Simulation summary

With DFT (PBEsol), we obtain for trigonal ordered Sr0.5Ca0.5AuSn in P-3m1, No. 164 a formation energy per atom of -0.75 eV per atom.